Calculated properties

## SrMg3(P2O7)2 (space group P2_1/c), at 600 K
r²SCAN results
wavenumber below which modes carry 50% of the heat in a polycrystal with 100 nm grains: 72 cm-1
wavenumber below which modes carry 90% of the heat in a polycrystal with 100 nm grains: 257 cm-1

## Ba3Sn2 (space group P4_32_12), at 600 K
r²SCAN results
wavenumber below which modes carry 50% of the heat in a polycrystal with 100 nm grains: 27 cm-1
wavenumber below which modes carry 90% of the heat in a polycrystal with 100 nm grains: 66 cm-1